Calculated properties

r2SCAN+rVV10 predicts that the (1 1 0) face of PbRa$_{2}$TeO$_{6}$ (Fm-3m) (12.3 Å thick film) has a surface energy γ of 0.83 J m⁻².

r²SCAN predicts that the (11-20) surface of InSnSb (R3m) (4.2 Å film) has a surface energy γ of 0.38 J m⁻².